Formula	Symmetry	System	Theory	Mean atomic volume [Å³/atom]
WIn<sub>2</sub>PO<sub>8</sub>	#65	-	PET-MAD-S 1.6 (machine-learned potential)	11
NbCuNi<sub>6</sub>	#65	-	PBEsol	11
Hf<sub>2</sub>RuCu	#225	uniaxially strained by -0.8% along [110]	r2SCAN+SOC	17
Rh<sub>6</sub>As<sub>3</sub>P	#42	-	r2SCAN	15
In<sub>2</sub>Ga<sub>4</sub>AlP<sub>7</sub>	#44	uniaxially strained by -1% along [100]	GFN1-xTB (tight binding)	23
Rb<sub>3</sub>K<sub>2</sub>AgSb<sub>2</sub>	#166	-	LDA	36
Ta<sub>2</sub>VFeCo<sub>2</sub>	#12	-	r2SCAN	13
ScTaO<sub>4</sub> (scandium orthotantalate)	#12	-	SevenNet-l3i5 (machine-learned potential)	14